La2NBr2 (space group R-3m) by r²SCAN+rVV10 -> layer exfoliation energy 15.0 meV Å⁻²
AgBi2F12 (space group P-1) by r²SCAN+D4 -> layer exfoliation energy 16.1 meV Å⁻²